First-principles data

With PBEsol+D3(BJ), we obtain for MgCdS2 (Cm) (remark: doubtful: it includes the strain energy of another functional's geometry) a ΔHf of -1.1 eV/atom. Calculations on CaCs₂Cl₂I₂ (I4/mmm) with LDA (remark: doubtful: it includes the strain energy of another functional's geometry) yield a ΔHf of -2.2 eV/atom. Calculations on LuH₂Br (R3̄m) with r2SCAN+D4+SOC yield a ΔHf of -1.3 eV/atom. Calculations on Pd₃TiPt₄Si₂Ge₂ (I4mm) with r²SCAN yield a ΔHf of -0.6 eV/atom. With PET-OMat-S (machine-learned potential), we obtain for Au₂TbSi₂ (I4/mmm) a ΔHf of -0.6 eV/atom. With PET-OMAD-S (machine-learned potential), we obtain for NbTaTi₂Se₈ (Cm) a ΔHf of -0.8 eV/atom. Calculations on Cu₃SbTe₃Se (Cm) with SG4 (remark: doubtful: it includes the strain energy of another functional's geometry) yield a ΔHf of 0.0 eV/atom. Calculations on GaIn₇S₈ (Pm) with GGA-PBEsol (remark: doubtful: it relaxed to a cell whose proportions differ from the given one's by over 8%) yield a ΔHf of -0.6 eV/atom. With GGA-PBEsol, we obtain for BiSc₃Se₄S₂ (P2₁/m) a ΔHf of -1.4 eV/atom. With HSE, we obtain for MgIn6Sn2 (P-3m1) (remark: doubtful: it includes the strain energy of another functional's geometry) a ΔHf of 0.0 eV/atom. With GGA-PBEsol, we obtain for Ti₄Pb₂O₉F₂ (C2/m) a ΔHf of -2.8 eV/atom. With WC, we obtain for CsO₄Br (I4₁/amd) (remark: doubtful: it includes the strain energy of another functional's geometry) a ΔHf of -0.5 eV/atom. With HSE, we obtain for PdIr₄Sc₅ (P4/mmm) (remark: doubtful: it includes the strain energy of another functional's geometry) a ΔHf of -1.2 eV/atom. With GGA-PBEsol, we obtain for CaPbSn2Te3S (C2/m) a ΔHf of -0.6 eV/atom. Calculations on Ni₄Rh (I4/m) with SevenNet-0 (machine-learned potential) yield a ΔHf of 0.0 eV/atom. Calculations on GaAl₃V₈ (Immm) with r²SCAN yield a ΔHf of -0.2 eV/atom.